Calculations on Na6LaLuAs4 (space group C2/m) with OFR2 (remark: doubtful: it includes the strain energy of another functional's geometry) yield a formation energy referenced to the P-3m1 phases of Na<sub>3</sub>LaAs<sub>2</sub> and Na<sub>3</sub>LuAs<sub>2</sub> of 10.25 meV per atom.